DFT results

[GGA-PBEsol] PtNi3 intermetallic, (111)-cut slab, thickness ~8 Å, Fe replacing the outermost Pt atoms: total magnetic moment per atom = 0.93 μB per atom
[PBE+D3(BJ)] cristobalite-like boron arsenate, (100)-oriented surface, 4.6 Å thin film: E_vac − E_CBM = 3.63 eV
[GGA-PBEsol] MnZnO3 (manganese zinc oxide) in #155, Pr-for-Mn substitution, 1 of 8 replaced: computed maximum gap around the Fermi energy = 0.535 eV, computed ε(lowest unoccupied) − ε(highest occupied) = 0.435 eV
[r²SCAN] HfSn3S8 (hafnium tin sulfide) in #166, Sb-for-S substitution (next to 3 Sn), 1 of 32 replaced: total spin magnetic moment of the cell = 1 μ_B, maximum spin magnetic moment on a single atom = 0.232 μ_B
[r²SCAN] sodium bismuth sulfide (NaBiS2) in #166, (11-20)-oriented surface, 8.1 Å thin film: E_vac − E_CBM = 2.76 eV
[GGA-PBEsol] InBN2 in #156 (remark: doubtful): mean clamped-ion dielectric constant = 8.118, n_avg (long-wavelength limit, mean over directions) = 2.849
[MACE-MPA-0 (machine-learned potential)] Zr2VN3 (zirconium vanadium nitride) in #164: K0 = 246 GPa
[HSE06@PBE] zincblende zinc oxide, neutral O interstitial, supercell size: 32 atoms: computed maximum gap around the Fermi energy = 2.293 eV, computed ε(lowest unoccupied) − ε(highest occupied) = 2.293 eV; vs experiment: undoped ZnO (zinc blende, F-43m): band gap = 3.27 eV
[GGA-PBE] Pb6Te2SSe3 in #8: K0 = 25 GPa
[GGA-PBE] NbAsP in C2/m, (100) surface, 12.1 Å film: surface energy γ = 1.46 J m-2
[GGA-PBE] WMo intermetallic, (100)-cut slab, thickness ~8 Å, Nb replacing the outermost Mo atoms: vacuum work function = 3.93 eV
[GGA-PBE] Li2TaNbO6 (lithium tantalum niobium oxide) in #146, Sn-for-Nb substitution, 1 of 4 replaced: computed maximum gap around the Fermi energy = 3.807 eV, computed ε(lowest unoccupied) − ε(highest occupied) = 0.000 eV
[GGA-PBEsol] KNaTe in Pnma, (001) surface, 14.1 Å film: E_vac − E_CBM = 1.78 eV
[SevenNet-l3i5 (machine-learned potential)] AlGa3N4 (aluminum gallium nitride) in #156, O-for-N substitution (site 4 of 4), 1 of 16 replaced: substitutional energy = -1.15 eV
[LDA] 2H-WS2 in P63/mmc, sheet, 4 layers: cleavage energy = 0.33 J m-2
[PET-OMAD-S+D3(BJ) (machine-learned potential)] AlGa2P2As in #8, neutral antisite P on the As sublattice, 36-atom cell, chemical potentials of the pure elements: energy of formation = -0.23 eV
[GGA-PBEsol] IGZO (InGaZnO4) in #160, neutral Li at an interstitial site, 28-atom cell, chemical potentials of the pure elements: energy of formation = -0.10 eV
[r²SCAN] BiSbOS2, sheet (remark: doubtful): E_vac − E_CBM = 2.95 eV
[GGA-PBEsol] half-Heusler NiMnSb in F-43m, (110) surface, 8.2 Å film: density of states within about 0.2 eV of the Fermi energy = 0.374 states/eV per atom, maximum spin magnetic moment on a single atom = 3.777 μ_B
[LDA (VWN)] ε-FeSi-type nickel monosilicide, Au-for-Ni substitution, 25% Au substitution: density of states within about 0.4 eV of the Fermi energy = 0.395 states/eV per atom
[HSE06] copper chromium disulfide (CuCrS2) in #160, (11-20)-oriented surface, 3.5 Å thin film: maximum spin magnetic moment on a single atom = 3.345 μ_B
[PET-OMAD-S+D3(BJ) (machine-learned potential)] Al3BP4, sheet (remark: doubtful: the cell and its end members may not have kept one structure): alloy formation energy referenced to the corresponding BP and AlP sheets = 128.1 meV per atom
[GGA-PBE] L12 PdNi3 in #221: elastic-constant Debye temperature TD = 421.8 K
[SevenNet-l3i5 (machine-learned potential)] FeCoB2 (iron cobalt boride) in #26: atomic volume = 7.9 Å³/atom